First-principles data

HfGeO4 in I41/a was studied in HSE, where its calculated band gap equals 6.2 eV.
MgCuP in F-43m was studied in r²SCAN, where its bulk modulus equals 97 GPa.
LiFe<sub>8</sub>O<sub>12</sub> in P1 was studied in r2SCAN+U, where its bulk modulus equals 176 GPa.
BaPt<sub>2</sub>P<sub>3</sub> in P2<sub>1</sub>/c was studied in r²SCAN, where its volume equals 23 Å³ per atom.
Within r2SCAN+U, MgCdFe4O8 in R3m is found to have a magnetic moment of 0.7 μB per atom.
4H-barium manganite in P6<sub>3</sub>/mmc (transition: Néel) was studied in HSE06 fit to orders, where its mean-field Néel temperature by the fit to orders in HSE06 equals 235 K, its Curie-Weiss temperature by the fit to orders in HSE06 equals -262 K, its magnon bandwidth by the fit to orders in HSE06 equals 40 meV and its magnon speed by the fit to orders in HSE06 equals 12.5 km/s.
GaAl<sub>3</sub>Sb<sub>4</sub> in P-43m was studied in G0W0 with spin-orbit coupling, where its calculated band gap equals 1.1 eV.
Cs<sub>2</sub>V<sub>4</sub>O<sub>9</sub> in I-42d was studied in PBEsol+DMFT at 600 K, paramagnetic, where its largest instantaneous local moment along one axis by DMFT equals 1.60 μB, its paramagnet's largest lasting local moment along one axis by DMFT equals 0.99 μB and its gap of the paramagnet by DMFT equals 0.8 eV.